Calculated properties

- pair of bare Ru(0001) and, as its reference, amorphous Al2O3 with 7.2 OH/nm², initial uptake of trimethylaluminium with no inhibitor, under 10 Pa of precursor: transition-state theory on rev-vdW-DF2//r2SCAN+rVV10 (no better than guessing on published processes) (remark: this method missed its lab check on sticking probabilities; first steps on ideal surfaces, not a film's selectivity; one patch of a glass that a learned potential made; the slab has a lower form; this approach missed its lab check on selectivity; uptake on Ru(0001) may be too high) log10 of the Ru(0001)/Al2O3 uptake rate ratio at 150 °C 0.0, log10 of the Ru(0001)/Al2O3 uptake rate ratio at 250 °C 0.0, log10 of the Ru(0001)/Al2O3 uptake rate ratio at 350 °C 0.0